Computed values

the study of doping limits (r2SCAN, against HSE06's band edges) predicts that Cu2CdSiTe2S2 (space group C2, No. 5) has a n-type doping limit below the conduction-band bottom of 1.014 eV and a p-type doping limit above the valence-band top of -0.10 eV.
the study of doping limits (r2SCAN, against HSE06's band edges) gives CdAl4As4S (space group R3m, No. 160) a n-type doping limit below the conduction-band bottom of 0.56 eV and a p-type doping limit above the valence-band top of 0.46 eV.
the study of doping limits (r2SCAN, against HSE06's band edges) gives BaCa2In6O12 (space group P-6, No. 174) a n-type doping limit below the conduction-band bottom of 1.34 eV and a p-type doping limit above the valence-band top of 1.26 eV.
the study of doping limits (r2SCAN, against HSE06's band edges) gives ordered In0.5Al0.5Sb (space group P-4m2, No. 115) a n-type doping limit below the conduction-band bottom of -0.22 eV and a p-type doping limit above the valence-band top of -0.52 eV.
the study of doping limits (r2SCAN+rVV10, against HSE06's band edges) predicts that CsSmCdTe3 (space group Cmcm, No. 63) has a n-type doping limit below the conduction-band bottom of 0.29 eV, a p-type doping limit above the valence-band top of -0.08 eV and a lower doping limit of -0.08 eV.
the study of doping limits (r2SCAN, against HSE06's band edges) gives CdIn4P4S (space group R3m, No. 160) a n-type doping limit below the conduction-band bottom of -0.20 eV, a p-type doping limit above the valence-band top of 0.38 eV and a lower doping limit of -0.20 eV.
the study of doping limits (r2SCAN+rVV10, against HSE06's band edges) predicts that Tb3Si2S8I (space group C2/c, No. 15) has a n-type doping limit below the conduction-band bottom of 0.91 eV.
the study of doping limits (r2SCAN, against HSE06's band edges) gives BeGeN2 (space group Pna21, No. 33) a n-type doping limit below the conduction-band bottom of 1.94 eV, a p-type doping limit above the valence-band top of 1.08 eV and a lower doping limit of 1.08 eV.
the study of doping limits (r2SCAN+rVV10, against HSE06's band edges) gives Ag2InBS4 (space group I-4) a n-type doping limit below the conduction-band bottom of 0.88 eV and a p-type doping limit above the valence-band top of 0.08 eV.
the study of doping limits (r2SCAN+rVV10, against HSE06's band edges) gives Ag4HgGe2S7 (space group Cc, No. 9) a n-type doping limit below the conduction-band bottom of 0.53 eV and a p-type doping limit above the valence-band top of 0.54 eV.
the study of doping limits (r2SCAN+rVV10, against HSE06's band edges) gives InAsTe3 (space group P21/m) a n-type doping limit below the conduction-band bottom of -0.57 eV, a p-type doping limit above the valence-band top of 0.21 eV and a higher doping limit of 0.21 eV.
the study of doping limits (r2SCAN+rVV10, against HSE06's band edges) gives CdIn2S4 (space group Fd-3m, No. 227) a n-type doping limit below the conduction-band bottom of -0.37 eV and a p-type doping limit above the valence-band top of 1.08 eV.
the study of doping limits (r2SCAN+rVV10, against HSE06's band edges) predicts that Ba4ZrAs4 (space group P-43n) has a n-type doping limit below the conduction-band bottom of -0.04 eV and a p-type doping limit above the valence-band top of 0.07 eV.
the study of doping limits (r2SCAN, against HSE06's band edges) gives zircon-type ScPO4 (space group I41/amd) a n-type doping limit below the conduction-band bottom of 1.04 eV, a p-type doping limit above the valence-band top of 0.82 eV and a lower doping limit of 0.82 eV.
the study of doping limits (r2SCAN, against HSE06's band edges) gives Cu2CdGeSe2S2 (space group C2, No. 5) a n-type doping limit below the conduction-band bottom of 0.41 eV, a p-type doping limit above the valence-band top of 0.07 eV and a higher doping limit of 0.41 eV.
the study of doping limits (r2SCAN, against HSE06's band edges) predicts that Cs2Mg3SnP4 (space group Cm, No. 8) has a n-type doping limit below the conduction-band bottom of -0.47 eV and a p-type doping limit above the valence-band top of 0.61 eV.
the study of doping limits (r2SCAN+rVV10, against HSE06's band edges) gives Mg2SeS (space group R-3m) a n-type doping limit below the conduction-band bottom of -0.11 eV, a p-type doping limit above the valence-band top of -0.20 eV and a lower doping limit of -0.20 eV.
the study of doping limits (r2SCAN, against HSE06's band edges) predicts that Ca4TiN4 (space group P-1) has a n-type doping limit below the conduction-band bottom of -0.75 eV.
the study of doping limits (r2SCAN, against HSE06's band edges) gives Pb5ZrTi4O15 (space group Cmm2, No. 35) a n-type doping limit below the conduction-band bottom of 0.83 eV and a p-type doping limit above the valence-band top of 0.49 eV.
the study of doping limits (r2SCAN+rVV10, against HSE06's band edges) predicts that GeAs4Te8 (space group F-43m, No. 216) has a n-type doping limit below the conduction-band bottom of -0.32 eV and a p-type doping limit above the valence-band top of 0.01 eV.
the study of doping limits (r2SCAN, against HSE06's band edges) gives CdGaSbTe (space group R3m, No. 160) a n-type doping limit below the conduction-band bottom of -0.50 eV and a p-type doping limit above the valence-band top of -0.06 eV.
the study of doping limits (r2SCAN+rVV10, against HSE06's band edges) predicts that LaGaTe2 (space group P21/m, No. 11) has a n-type doping limit below the conduction-band bottom of 0.49 eV and a p-type doping limit above the valence-band top of 0.14 eV.
the study of doping limits (r2SCAN, against HSE06's band edges) predicts that chalcopyrite AgAlS2 has a n-type doping limit below the conduction-band bottom of 1.14 eV, a p-type doping limit above the valence-band top of -0.04 eV and a lower doping limit of -0.04 eV.
the study of doping limits (r2SCAN, against HSE06's band edges) gives orthorhombic Sr2Si a n-type doping limit below the conduction-band bottom of -0.703 eV and a p-type doping limit above the valence-band top of -0.02 eV.
the study of doping limits (r2SCAN+rVV10, against HSE06's band edges) gives LiScTe2 (space group P-3m1, No. 164) a n-type doping limit below the conduction-band bottom of -0.46 eV, a p-type doping limit above the valence-band top of -0.20 eV and a lower doping limit of -0.46 eV.
the study of doping limits (r2SCAN+rVV10, against HSE06's band edges) predicts that AgZn2InTe4 (space group I-42m, No. 121) has a n-type doping limit below the conduction-band bottom of 0.559 eV and a p-type doping limit above the valence-band top of 0.25 eV.
the study of doping limits (r2SCAN, against HSE06's band edges) gives Na3GaS3 (space group P21/c, No. 14) a n-type doping limit below the conduction-band bottom of 0.877 eV.
the study of doping limits (r2SCAN+rVV10, against HSE06's band edges) gives Li4Sr3Si2N6 (space group C2/m, No. 12) a n-type doping limit below the conduction-band bottom of 0.55 eV, a p-type doping limit above the valence-band top of 0.39 eV and a higher doping limit of 0.55 eV.
the study of doping limits (r2SCAN, against HSE06's band edges) gives MgBeSi2P4 (space group I-4, No. 82) a n-type doping limit below the conduction-band bottom of -0.21 eV and a p-type doping limit above the valence-band top of 0.81 eV.
the study of doping limits (r2SCAN+rVV10, against HSE06's band edges) gives low-temperature argyrodite Ag9GaSe6 a n-type doping limit below the conduction-band bottom of -0.34 eV and a p-type doping limit above the valence-band top of 0.22 eV.
the study of doping limits (r2SCAN+rVV10, against HSE06's band edges) gives Cd3BeSe4 (space group P-43m, No. 215) a n-type doping limit below the conduction-band bottom of -0.28 eV, a p-type doping limit above the valence-band top of -0.16 eV and a lower doping limit of -0.28 eV.
the study of doping limits (r2SCAN, against HSE06's band edges) predicts that CsLaZnTe3 (space group Cmcm, No. 63) has a n-type doping limit below the conduction-band bottom of 0.36 eV, a p-type doping limit above the valence-band top of 0.01 eV and a higher doping limit of 0.36 eV.